crystal & symmetry & case & functional & remark & substitution energy [eV] \\
\hline
TaMoO$_4$ & P-6m2, #187 & Ga on the Mo site, 1 of 4 replaced & rev-vdW-DF2 & doubtful & 4.07 \\
rock-salt rubidium iodide & - & Se on the I site, 1 of 16 replaced & MACE-MPA-0 (machine-learned potential) & - & 1.52 \\
SnSi$_2$CGe$_2$ & P1, #1 & Al on the Sn site (next to 2 C and 2 Ge), 1 of 6 replaced & r2SCAN meta-GGA & - & -1.18 \\
Al6As4PSb & Cm & Ge substituting for Al (site 5 of 6), 1 in 12 & r2SCAN+D3(BJ) & doubtful: it includes the strain energy of another functional's geometry & 1.78 \\
CuAlSiSe$_4$ & C2, #5 & Ag on the Cu site, 1 of 6 replaced & DFT (PBEsol) & doubtful: it includes the strain energy of another functional's geometry & 0.23 \\
GaAl$_5$N$_6$ & P3m1, #156 & Si on the N site (site 5 of 6), 1 of 24 replaced & PBE+D4 & doubtful: it includes the strain energy of another functional's geometry & 6.65 \\
Ga$_2$AlAs$_3$ & Imm2, #44 & In on the Ga site, 1 of 10 replaced & DFT (PBEsol) & - & 0.28 \\
lithium iodate & P3, #143 & Si on the I site, 1 of 6 replaced & SCAN & doubtful: it includes the strain energy of another functional's geometry & -3.83 \\
ordered Ge$_{0.25}$Si$_{0.75}$ & C2/m, #12 & Al on the Ge site, 1 of 8 replaced & BLYP & doubtful: it includes the strain energy of another functional's geometry & 0.21 \\
MnFe$_2$Al & I4/mmm, #139 & Cu on the Mn site, 1 of 8 replaced & DFT (PBEsol) & - & 1.39 \\
sodium chromium disulfide & R-3m, #166 & P on the S site, -3% biaxial strain in the (0001) plane, 1/14 doping & DFT (PBEsol) & - & 1.93 \\
PdNiGeSi & P2$_1$, #4 & Cu on the Ni site, 1 of 8 replaced & r2SCAN+rVV10 & doubtful: it includes the strain energy of another functional's geometry & 0.97 \\
ordered Hf$_{0.5}$Ti$_{0.5}$Cl$_4$ & P2, #3 & Zr on the Ti site, 1 of 4 replaced & PBE+D3(BJ) & - & -1.30 \\
BaAu$_5$ & P6/mmm, #191 & Ca on the Ba site, 1 of 6 replaced & MACE-MPA-0 (machine-learned potential) & - & 0.19 \\
Hf$_3$C$_2$N & C2/m, #12 & Ta on the Hf site (site 1 of 2), 1 of 15 replaced & DFT (PBEsol) & - & 0.98 \\
ordered In$_{0.25}$Ga$_{0.75}$N & P3m1, #156 & Pb on the Ga site (site 1 of 3), 1 of 12 replaced & PBEsol+D3 & doubtful: it includes the strain energy of another functional's geometry & 3.32 \\